Computed values

Crystal, Case, Theory, Remark, Result
"gallium zinc oxide (amorphous, 1 Ga per 1 Zn)", "Zn atom (bonded to 4 O at 1.94 to 2.05 Å), quenched structure 7, no defects", r²SCAN, such values missed their lab check; a learned potential made the glass, ⁶⁷Zn NQCC (C_Q) 22.7 MHz; electric field gradient asymmetry parameter 0.55
"gallium zinc oxide (amorphous, 1 Ga per 5 Zn)", "Zn atom (bonded to 3 O; 3.53 Å from the defect) at an O vacancy holding one H (charge +1; as H on metal; the missing O was bonded to 1 Ga and 3 Zn; nearest metals Ga at 1.8 Å, Zn at 2.0 Å, Zn at 2.5 Å, Zn at 2.7 Å and Ga at 3.2 Å)", r²SCAN, such values missed their lab check; a learned potential made the glass, ⁶⁷Zn NQCC (C_Q) 58.3 MHz; electric field gradient asymmetry parameter 0.11
"amorphous mixed oxide of indium, gallium and zinc in the atomic proportions 1:2:1", "Zn atom (bonded to 4 O; 3.97 Å from the defect) at an O vacancy (charge 0; the missing O was bonded to 2 Ga and 1 Zn; nearest metals Zn at 1.6 Å, Ga at 1.7 Å, Ga at 2.3 Å, Ga at 2.8 Å and Zn at 3.7 Å)", LAK on r2SCAN geometries, such values missed their lab check; a learned potential made the glass, ⁶⁷Zn NQCC (C_Q) 19.7 MHz
amorphous In-Ga-Zn oxide (In:Ga:Zn = 2:1:3), "Zn atom (bonded to 4 O; 2.87 Å from the defect) at interstitial H (charge -1; as H on metal; nearest metals Zn at 1.5 Å, Zn at 1.8 Å, Zn at 1.9 Å, Zn at 2.9 Å and Zn at 3.4 Å)", r²SCAN, "such values missed their lab check; a learned potential made the glass; usually not the lowest form at this charge; includes a lasting rearrangement of the glass; the sign means little, as η is near 1", ⁶⁷Zn NQCC (C_Q) -14.5 MHz; electric field gradient asymmetry parameter 0.98
"amorphous mixed oxide of indium, gallium and zinc in the atomic proportions 1:3:6", "Zn atom (bonded to 4 O; 3.93 Å from the defect) at an O vacancy (charge 0; the missing O was bonded to 4 Zn; nearest metals Zn at 1.6 Å, Zn at 1.8 Å, Zn at 1.9 Å, Zn at 2.6 Å and Ga at 3.5 Å)", r²SCAN, such values missed their lab check; a learned potential made the glass, ⁶⁷Zn NQCC (C_Q) 28.8 MHz; electric field gradient asymmetry parameter 0.18
"indium zinc oxide (amorphous, 1 In per 5 Zn)", "Zn atom (bonded to 4 O at 1.93 to 2.20 Å), quenched structure 5, no defects", HSE06 on r2SCAN geometries, "such values missed their lab check; a learned potential made the glass; the sign means little, as η is near 1", ⁶⁷Zn NQCC (C_Q) 28.4 MHz
"gallium zinc oxide (amorphous, 5 Ga per 1 Zn)", "Zn atom (bonded to 3 O; 3.90 Å from the defect) at an O vacancy (charge 0; the missing O was bonded to 3 Ga; nearest metals Ga at 1.4 Å, Ga at 1.6 Å, Ga at 2.6 Å, Ga at 3.3 Å and Ga at 3.3 Å)", LAK on r2SCAN geometries, such values missed their lab check; a learned potential made the glass; includes a lasting rearrangement of the glass, ⁶⁷Zn NQCC (C_Q) 42.9 MHz
amorphous In-Zn oxide (In:Zn = 1:3), "Zn atom (bonded to 5 O at 2.02 to 2.13 Å), defect-free, quenched sample 5", HSE06 on r2SCAN geometries, "such values missed their lab check; a learned potential made the glass; the sign means little, as η is near 1", ⁶⁷Zn NQCC (C_Q) 5.1 MHz